DFT results

At the HSE06 on r2SCAN geometries level, a Ga atom (bonded to 4 O; 2.94 Å from the defect) at an O vacancy holding one H (charge +1; as H on metal; the missing O was bonded to 3 Ga; nearest metals Ga at 1.8 Å, Ga at 1.9 Å, Ga at 2.9 Å, Ga at 3.5 Å and Zn at 3.5 Å) in amorphous gallium-zinc oxide (2:1 Ga:Zn) (remark: such values missed their lab check; a learned potential made the glass) shows a ⁷¹Ga quadrupole coupling constant (C_Q) of 27.5 MHz.

According to LAK on r2SCAN geometries, a Ga atom (bonded to 5 O; to 4 O without the defect; 3.90 Å from the defect) at interstitial H (charge -1; as H on metal; nearest metals Ga at 1.6 Å, Ga at 1.8 Å, Ga at 3.3 Å, Ga at 3.3 Å and Ga at 3.4 Å) in a-Ga2O3 (remark: such values missed their lab check; a learned potential made the glass; usually not the lowest form at this charge) has a ⁷¹Ga quadrupole coupling constant (C_Q) of 22.7 MHz.

At the HSE06 on r2SCAN geometries level, a Ga atom (neighbours O at 1.82, 1.84, 1.85 and 1.87 Å; nearest metal Ga at 3.01 Å; 2.05 Å from the defect) at an O vacancy (charge +2; the missing O was bonded to 1 In and 2 Ga; nearest metals Ga at 2.0 Å, Ga at 2.1 Å, In at 2.2 Å, Ga at 3.3 Å and Ga at 3.5 Å) in amorphous indium-gallium oxide (1:2 In:Ga) (remark: such values missed their lab check; a learned potential made the glass) shows a ⁷¹Ga quadrupole coupling constant (C_Q) of 16.3 MHz and a η_Q of 0.44.

According to r²SCAN, a Ga atom (bonded to 4 O; 3.35 Å from the defect) at an O vacancy holding one H (charge -1; as H on metal; the missing O was bonded to 1 Ga and 3 Zn; nearest metals Ga at 1.7 Å, Zn at 1.9 Å, Zn at 2.1 Å, Zn at 2.3 Å and Ga at 3.5 Å) in amorphous gallium-zinc oxide (1:2 Ga:Zn) (remark: such values missed their lab check; a learned potential made the glass; metals trap two of the electrons, and in HSE06 such forms are almost never as stable as charge +1) has a ⁷¹Ga quadrupole coupling constant (C_Q) of 11.1 MHz and a η_Q of 0.76.

At the r²SCAN level, a Ga atom (bonded to 4 O; 3.95 Å from the defect) at an O vacancy with one H 2.7 Å away (charge -1; as H on metal; the missing O was bonded to 1 In and 2 Zn; the metals nearest to the vacant site are Zn at 1.2 Å, Zn at 1.8 Å, In at 2.3 Å, Ga at 2.9 Å and Ga at 2.9 Å) in a-InGaZnO4 (remark: such values missed their lab check; a learned potential made the glass; metals trap two of the electrons, and in HSE06 such forms are almost never as stable as charge +1) shows a ⁷¹Ga quadrupole coupling constant (C_Q) of 14.1 MHz and a η_Q of 0.47.

According to HSE06 on r2SCAN geometries, a Ga atom (bonded to 4 O at 1.83 to 1.84 Å) in amorphous gallium-zinc oxide (5:1 Ga:Zn) (defect-free, melt-quenched sample 6) (remark: such values missed their lab check; a learned potential made the glass) has a ⁷¹Ga quadrupole coupling constant (C_Q) of 12.2 MHz.

According to HSE06 on r2SCAN geometries, a Ga atom (bonded to 4 O; 3.93 Å from the defect) at interstitial H (charge +1; as a hydroxyl; nearest metals Ga at 2.3 Å, Zn at 2.5 Å, Ga at 2.7 Å, In at 2.7 Å and Ga at 3.0 Å) in In-Ga-Zn oxide (amorphous, 3:2:1 metal atomic ratio) (remark: such values missed their lab check; a learned potential made the glass) has a ⁷¹Ga quadrupole coupling constant (C_Q) of -18.7 MHz.

According to r²SCAN, a Ga atom (bonded to 4 O; 3.93 Å from the defect) at an O vacancy holding two H (charge 0; as two H on metals; the missing O was bonded to 2 In and 2 Ga; nearest metals Ga at 2.2 Å, Ga at 2.2 Å, In at 2.3 Å, In at 2.8 Å and In at 3.4 Å) in amorphous indium-gallium oxide (1:1 In:Ga) (remark: such values missed their lab check; a learned potential made the glass) has a ⁷¹Ga quadrupole coupling constant (C_Q) of 10.0 MHz and a η_Q of 0.28.

According to HSE06 on r2SCAN geometries, a Ga atom (bonded to 4 O; to 5 O without the defect; 3.85 Å from the defect) at an O vacancy holding one H (charge -1; as H on metal; the missing O was bonded to 3 Ga; nearest metals Ga at 2.0 Å, Ga at 2.2 Å, Ga at 2.2 Å, Ga at 3.4 Å and In at 3.5 Å) in amorphous In-Ga oxide (In:Ga = 1:5) (remark: such values missed their lab check; a learned potential made the glass; it may ionize in a larger cell; metals trap two of the electrons, and in HSE06 such forms are almost never as stable as charge +1) has a ⁷¹Ga quadrupole coupling constant (C_Q) of 30.6 MHz.

According to r²SCAN, a Ga atom (bonded to 4 O; 2.76 Å from the defect) at interstitial H (charge +1; as a hydroxyl; nearest metals Zn at 2.4 Å, Zn at 2.4 Å, Zn at 2.6 Å, Ga at 2.8 Å and Zn at 2.8 Å) in In-Ga-Zn oxide (amorphous, 1:3:6 metal atomic ratio) (remark: such values missed their lab check; a learned potential made the glass; includes a lasting rearrangement of the glass) has a ⁷¹Ga quadrupole coupling constant (C_Q) of -8.1 MHz and a η_Q of 0.76.

According to LAK on r2SCAN geometries, a Ga atom (bonded to 5 O; 3.49 Å from the defect) at interstitial H (charge -1; as H on metal; nearest metals Zn at 1.6 Å, Zn at 2.2 Å, Zn at 2.4 Å, Zn at 2.8 Å and Ga at 2.8 Å) in amorphous gallium-zinc oxide (1:1 Ga:Zn) (remark: such values missed their lab check; a learned potential made the glass; usually not the lowest form at this charge; includes a lasting rearrangement of the glass) has a ⁷¹Ga quadrupole coupling constant (C_Q) of 14.2 MHz.

At the HSE06 on r2SCAN geometries level, a Ga atom (bonded to 4 O at 1.79 to 1.89 Å) in In-Ga-Zn oxide (amorphous, 4:1:1 metal atomic ratio) (defect-free, melt-quenched sample 6) (remark: such values missed their lab check; a learned potential made the glass) shows a ⁷¹Ga quadrupole coupling constant (C_Q) of 22.2 MHz.

According to r²SCAN, a Ga atom (bonded to 4 O; 2.60 Å from the defect) at interstitial H (charge -1; as a hydroxyl; nearest metals Ga at 2.3 Å, Zn at 2.6 Å, Ga at 2.6 Å, In at 2.8 Å and Zn at 2.9 Å) in amorphous In-Ga-Zn oxide (In:Ga:Zn = 1:4:1) (remark: such values missed their lab check; a learned potential made the glass; metals trap two of the electrons, and in HSE06 such forms are almost never as stable as charge +1; includes a lasting rearrangement of the glass) has a ⁷¹Ga quadrupole coupling constant (C_Q) of -20.1 MHz and a η_Q of 0.43.

At the LAK on r2SCAN geometries level, a Ga atom (bonded to 5 O; 3.47 Å from the defect) at an O vacancy holding one H (charge -1; as H on metal; the missing O was bonded to 3 In and 1 Ga; nearest metals In at 1.9 Å, Ga at 2.1 Å, In at 2.1 Å, In at 2.6 Å and In at 3.3 Å) in amorphous indium-gallium oxide (2:1 In:Ga) (remark: such values missed their lab check; a learned potential made the glass; the structure isn't a minimum in HSE06; it may ionize in a larger cell; metals trap two of the electrons, and in HSE06 such forms are almost never as stable as charge +1) shows a ⁷¹Ga quadrupole coupling constant (C_Q) of -14.4 MHz.

At the LAK on r2SCAN geometries level, a Ga atom (neighbours O at 1.83, 1.84 and 1.95 Å; H at 1.52 Å; nearest metal In at 3.11 Å; 1.52 Å from the defect) at an O vacancy holding two H (charge 0; as two H on metals; the missing O was bonded to 2 In and 2 Ga; nearest metals Ga at 2.2 Å, In at 2.3 Å, In at 2.4 Å, Ga at 2.5 Å and In at 3.4 Å) in In-Ga-Zn oxide (amorphous, 2:3:1 metal atomic ratio) (remark: such values missed their lab check; a learned potential made the glass; the sign means little, as η is near 1) shows a ⁷¹Ga quadrupole coupling constant (C_Q) of 28.5 MHz and a η_Q of 0.90.

At the r²SCAN level, a Ga atom (bonded to 4 O; 2.08 Å from the defect) at an O vacancy (charge +2; the missing O was bonded to 1 In, 1 Ga and 1 Zn; nearest metals In at 2.1 Å, Ga at 2.1 Å, Zn at 2.4 Å, In at 3.2 Å and Ga at 3.3 Å) in In-Ga-Zn oxide (amorphous, 3:1:1 metal atomic ratio) (remark: such values missed their lab check; a learned potential made the glass) shows a ⁷¹Ga quadrupole coupling constant (C_Q) of 26.9 MHz and a η_Q of 0.53.

According to HSE06 on r2SCAN geometries, a Ga atom (with a share of the trapped electrons; neighbours O at 1.88, 2.00, 2.08 and 2.13 Å; nearest metal In at 2.86 Å; 1.88 Å from the defect) at an O vacancy holding one H (charge -1; as H on metal; the missing O was bonded to 2 In and 1 Ga; nearest metals In at 1.9 Å, Ga at 1.9 Å, In at 2.4 Å, Zn at 2.6 Å and Zn at 3.3 Å) in In-Ga-Zn oxide (amorphous, 2:1:3 metal atomic ratio) (remark: such values missed their lab check; a learned potential made the glass; it may ionize in a larger cell; metals trap two of the electrons, and in HSE06 such forms are almost never as stable as charge +1; the sign means little, as η is near 1) has a ⁷¹Ga quadrupole coupling constant (C_Q) of -15.2 MHz and a η_Q of 0.76.

According to HSE06 on r2SCAN geometries, a Ga atom (bonded to 5 O; to 6 O without the defect; 2.22 Å from the defect) at an O vacancy with one H 3.9 Å away (charge -1; as H on metal; the missing O was bonded to 2 Ga and 1 Zn; the metals nearest to the vacant site are Zn at 1.2 Å, Ga at 1.8 Å, Ga at 2.2 Å, Zn at 3.1 Å and Zn at 3.6 Å) in In-Ga-Zn oxide (amorphous, 1:3:2 metal atomic ratio) (remark: such values missed their lab check; a learned potential made the glass; metals trap two of the electrons, and in HSE06 such forms are almost never as stable as charge +1; includes a lasting rearrangement of the glass) has a ⁷¹Ga quadrupole coupling constant (C_Q) of -11.5 MHz.

At the HSE06 on r2SCAN geometries level, a Ga atom (bonded to 4 O; to 5 O without the defect; 3.40 Å from the defect) at interstitial H (charge +1; as a hydroxyl; nearest metals Zn at 2.6 Å, Zn at 2.6 Å, Zn at 2.7 Å, Zn at 3.1 Å and Ga at 3.4 Å) in amorphous Ga-Zn oxide (Ga:Zn = 1:5) (remark: such values missed their lab check; a learned potential made the glass; includes a lasting rearrangement of the glass) shows a ⁷¹Ga quadrupole coupling constant (C_Q) of 14.8 MHz.